{"formula": "a single Cu adatom on Cu(110) under 3% of biaxial compression", "xc": "r2SCAN+rVV10", "adatom–Cu bond length (shortest) at the lowest-barrier diffusion transition state [Å]": 2.33, "zTS − z_top(clean) for the lowest-barrier hop [Å]": 0.92, "net Bader charge at the saddle point of the lowest-energy hopping path [e]": -0.04, "abs(μ_spin) on the adatom (Hirshfeld, easiest-hop saddle) [μ_B]": 0.00}